First-principles data

With PBEsol+DMFT, we obtain for Sb substituting for Co in Co2B [I4/mcm] (1 in 16) a largest paramagnetic-state d-shell local moment at long times of 0.556 Bohr magnetons and a largest instantaneous d-electron local moment of 1.526 Bohr magnetons.
With PBEsol+DMFT, we obtain for a neutral Si-on-Co antisite (next to 8 Co) in Co3Si [Fm-3m] (32-atom cell) a largest paramagnetic-state d-shell local moment at long times of 1.578 Bohr magnetons and a largest instantaneous d-electron local moment of 1.830 Bohr magnetons.
With PBEsol+DMFT, we obtain for a neutral vacant Rb site (VRb) in RbFe2Te3 [Cmcm] (cell size N_atoms = 24) a largest paramagnetic-state d-shell local moment at long times of 1.601 Bohr magnetons and a largest instantaneous d-electron local moment of 2.260 Bohr magnetons.
With PBEsol+DMFT, we obtain for Mn on the Fe site (MnFe) (site 2 of 2) in CaFe2BiO6 [R3] (12.5% Mn substitution) a largest paramagnetic-state d-shell local moment at long times of 4.323 Bohr magnetons and a largest instantaneous d-electron local moment of 4.404 Bohr magnetons.
With PBEsol+DMFT, we obtain for Cu3Au-type CrPt3 a largest paramagnetic-state d-shell local moment at long times of 3.504 Bohr magnetons and a largest instantaneous d-electron local moment of 3.752 Bohr magnetons.
Calculations on Pt on the Ni site (PtNi) in Ca2Rh3Ni [R-3m] (site fraction 1/4) with PBEsol+DMFT yield a largest paramagnetic-state d-shell local moment at long times of 0.169 Bohr magnetons and a largest instantaneous d-electron local moment of 1.140 Bohr magnetons.
Calculations on Ta2Nb3Ni [R-3m] with PBEsol+DMFT yield a largest paramagnetic-state d-shell local moment at long times of 0.120 Bohr magnetons, a largest instantaneous d-electron local moment of 1.733 Bohr magnetons and a quasiparticle mass enhancement of 1.112.
With PBEsol+DMFT, we obtain for TaCo7 [Fm-3m] a largest paramagnetic-state d-shell local moment at long times of 0.820 Bohr magnetons and a largest instantaneous d-electron local moment of 1.675 Bohr magnetons.
Calculations on Ag on the Ir site (AgIr) (next to 2 Fe, 8 Ir and 2 Pt) in FeIr6Pt [P4/mmm] (site fraction 1/24) with PBEsol+DMFT yield a largest paramagnetic-state d-shell local moment at long times of 1.481 Bohr magnetons and a largest instantaneous d-electron local moment of 2.301 Bohr magnetons.
With PBEsol+DMFT, we obtain for HfMnO4 [P2/c] (remark: not the ground state) a largest paramagnetic-state d-shell local moment at long times of 2.934 Bohr magnetons and a largest instantaneous d-electron local moment of 3.131 Bohr magnetons.
With PBEsol+DMFT, we obtain for Ti3RhZn2 [P4mm] a largest paramagnetic-state d-shell local moment at long times of 0.131 Bohr magnetons, a largest instantaneous d-electron local moment of 1.690 Bohr magnetons and a quasiparticle mass enhancement of 1.176.
With PBEsol+DMFT, we obtain for Ni on the Ir site (NiIr) (site 4 of 5) in MoFe3Ir12 [P4/mmm] (8.33% Ni substitution) (remark: not the ground state) a largest paramagnetic-state d-shell local moment at long times of 1.713 Bohr magnetons and a largest instantaneous d-electron local moment of 2.356 Bohr magnetons.
With PBEsol+DMFT, we obtain for K3Ni2F7 [I4/mmm] (remark: not the ground state) a largest paramagnetic-state d-shell local moment at long times of 1.931 Bohr magnetons and a largest instantaneous d-electron local moment of 1.948 Bohr magnetons.
With PBEsol+DMFT, we obtain for Zr6MnIn2 [P-62m] a largest paramagnetic-state d-shell local moment at long times of 0.221 Bohr magnetons, a largest instantaneous d-electron local moment of 1.991 Bohr magnetons and a quasiparticle mass enhancement of 1.031.
With PBEsol+DMFT, we obtain for Fe6BSiGe [P-6] a largest paramagnetic-state d-shell local moment at long times of 1.512 Bohr magnetons, a largest instantaneous d-electron local moment of 2.136 Bohr magnetons and a quasiparticle mass enhancement of 3.447.
Calculations on a neutral Rh antisite on the In site (RhIn) in Zr2Rh2In [P4/mbm] (cell size N_atoms = 30) with PBEsol+DMFT yield a largest paramagnetic-state d-shell local moment at long times of 0.080 Bohr magnetons and a largest instantaneous d-electron local moment of 1.240 Bohr magnetons.